DFT results

Compound; Functional; Remark; Result
crystalline Ti3Ru/amorphous ZrO2 gate stack; r2SCAN meta-GGA; a learned potential made the glass; "work function of the metal surface exposed by separating the interface 3.911 eV; unrelaxed Wad 4.777 J m-2"
crystalline Zr3TaN4/amorphous HfO2 gate stack, interfacial oxygen 7 nm⁻²; r2SCAN meta-GGA; a learned potential made the glass; work function of the metal surface exposed by separating the interface 5.229 eV